DFT results

ordered K₂Se₁.₅S₁.₅ in P1
functional: PBE+D4
remark: doubtful
directionally averaged hole effective mass (harmonic mean): 1.895 m_e

BaSrZrSnO₆ in Pmmm
functional: DFT (LDA)
remark: doubtful
directionally averaged hole effective mass (harmonic mean): 1.118 m_e

ordered In₀.₅Ga₀.₅Se in P6₃mc
functional: PBE+D3(BJ)
directionally averaged hole effective mass (harmonic mean): 0.135 m_e
isotropic shear modulus μ (Hill approximation): 16.27 GPa
polycrystalline Young's modulus (Hill): 41.05 GPa
elastic stiffness coefficient c11: 74.35 GPa
elastic stiffness coefficient c12: 21.95 GPa

Sn₂SiHfO₈ in Pmmm
functional: DFT (PBE)
directionally averaged hole effective mass (harmonic mean): 2.046 m_e

γ-InSe in R3m, freestanding sheet, 1 monolayer
functional: PBE+D3(BJ)
directionally averaged hole effective mass (harmonic mean): 3.671 m_e

GeH in P-3m1, sheet, 1 layer
functional: rev-vdW-DF2
directionally averaged hole effective mass (harmonic mean): 0.092 m_e

W2S3Se in Cm, sheet, 3 layers
functional: r2SCAN+rVV10
directionally averaged hole effective mass (harmonic mean): 0.852 m_e

MgZnSiO₄ in Imma
functional: DFT (r2SCAN)
directionally averaged hole effective mass (harmonic mean): 1.137 m_e

ordered Sn₀.₂₅Ge₀.₇₅Se in P2₁/m
functional: r2SCAN+rVV10
directionally averaged hole effective mass (harmonic mean): 0.153 m_e

In₂Ga₄ScAlO₁₂ in P1
functional: DFT (r2SCAN)
remark: doubtful
directionally averaged hole effective mass (harmonic mean): 3.464 m_e

Cd₃HgS₂Se₂ in Cm
functional: PBE+D3
directionally averaged hole effective mass (harmonic mean): 0.165 m_e

K2FCl in Pma2
functional: DFT (PBEsol)
remark: doubtful
directionally averaged hole effective mass (harmonic mean): 5.573 m_e